ZrSn4S2Se8 [No. 1], neutral V_Se center (site 2 of 8), 30-atom cell, from the pure elements / r2SCAN+D3(BJ)-ATM / formation energy 1.3 eV
vysotskite (palladium(II) sulfide) [No. 84], Ni_Pd center (site 3 of 3), 1 in 16 / r2SCAN meta-GGA / lattice constant a 6.459 Å / lattice constant c 6.595 Å / mean distance from the doped site to its 4 nearest neighbours 2.240 Å / change in volume per atom -1.073 %
TiVMoCo [No. 99], (110) facet, 4.3 Å film / optB86b-vdW (remark: doubtful: it includes the strain energy of another functional's geometry) / surface energy 2.5 J/m²
Pb4SnS4Se [No. 8], (010) facet, 8.4 Å film / r2SCAN meta-GGA / electron affinity 3.2 eV
Ti5MoCo4 [No. 123], neutral V_Ti center (site 2 of 3), 40-atom cell, from the pure elements / r2SCAN+rVV10 / formation energy 2.8 eV
Y3ZnN [No. 63], (100) facet, 3.5 Å film / r2SCAN meta-GGA / density of states within about 0.4 eV of the Fermi level 0.779 states/eV per atom
Ni3Cu [No. 44], (100) facet, 4.9 Å film / r2SCAN meta-GGA / density of states within about 0.2 eV of the Fermi level 0.825 states/eV per atom / spin polarisation near the Fermi level -65.66 % / largest spin moment on one atom 0.898 μB
BaTiNiP2 [I-4m2], Al substituting for Ni, 1 in 5 / r2SCAN meta-GGA / lattice constant a 3.942 Å / lattice constant c 13.18 Å / mean distance from the doped site to its 4 nearest neighbours 2.478 Å / change in volume per atom 1.371 %